First-principles data

When the band of the torsion of OH bonded to Si (mixed with the bend of OH bonded to Hf and Si; one mode per cell) at the reacting site before the step O-H* + (O)2HfCl2* → (O)3HfCl* + HCl (earlier: HfCl4 binds at O-H and loses Cl as HCl, then the grafted group loses Cl as HCl to another O-H) on amorphous SiO$_2$ with 4.1 OH/nm² (supercell cross-section 1.5 nm²) is calculated with GGA-PBEsol (remark: not checked against measurements; one small patch, and a learned potential made the glass; rough, from few k-points), the infrared intensity per cell, sum of the two in-plane polarizations is 59 km/mol.
When the band of the Si-Cl stretch of Cl bonded to Si (mixed with the motion of the slab's own bonds; one mode per cell) at the reacting site before the step Cl* + H* → HCl(g) (with one atom from each of two neighbouring top atoms that aren't dimerised (SiH-Cl and GeH-H); each site atom also has an outer H) on Si (001) (2×1 phase, H-capped elsewhere) (supercell cross-section 2.4 nm²) is calculated with GGA-PBEsol (remark: not checked against measurements), the IR intensity per cell from the dynamic dipole normal to the surface is 21 km/mol.